DFT results

We ran a photodiode's simulation (drift-diffusion from r2SCAN and HSE06, with an input set by hand) on ThSb2O7 in Imma (wavelength: 248, thickness: 2000, diameter: 80, bias: 5, gap: HSE06, bands: semilocal, electron mobility: 65, hole mobility: 2.8) (remark: with an input set by hand) and found that its photodiode bandwidth is 4.10 GHz, its quantum efficiency at 248 nm is 100 %, its bandwidth-efficiency product is 4.10 GHz and its saturation current density is 472.4 A/cm².
We ran HSE06 hybrid DFT on Ca2(O2)F2 in C2/m and found that its calculated band gap is 4.25 eV.
We ran r2SCAN+rVV10 on Si₄BC₄P in R3m, no. 160 (temperature: 300, grain: 20) and found that its lattice thermal conductivity in its best direction at 300 K by the Boltzmann equation in r2SCAN is 365.54 W/(m K), its mean lattice thermal conductivity with one isotope of each element at 300 K by the Boltzmann equation in r2SCAN is 360.25 W/(m K), its share of the heat-carrying phonons' scattering that is by four-phonon collisions at 300 K by the Boltzmann equation in r2SCAN is 1.3 %, its free path beyond which half of the heat is carried at 300 K by the Boltzmann equation in r2SCAN is 387.9 nm, its lattice thermal conductivity along a at 300 K by the Boltzmann equation in r2SCAN is 365.54 W/(m K) and its lattice thermal conductivity along b at 300 K by the Boltzmann equation in r2SCAN is 365.54 W/(m K).
We ran r2SCAN meta-GGA on WMg₆O₈ in Cmmm, no. 65 and found that its formation energy is -2.74 eV per atom.
We ran r2SCAN meta-GGA on BiLa₃S₆ in Pmn2₁, no. 31 and found that its volume is 25.0 Å³ per atom.
We ran strained cells' levels (r2SCAN, without spin-orbit coupling) on Ba2ThTe4 in Pbam (temperature: 900, bands: hse06, carriers: electrons, doping: 19) and found that its electrons' deformation potential is 2.6 eV.
When double perovskite MoCaSr₂O₆ is calculated with r2SCAN's harmonic phonons, the zero-point shift of the gap at a fixed lattice, with r2SCAN's phonons is -611 meV and the shift of the gap at 300 K at a fixed lattice, with r2SCAN's phonons is -751 meV.
We ran linear response in r2SCAN on MoZn2 in P63/mmc and found that its electron-phonon coupling λ in r2SCAN is 0.54.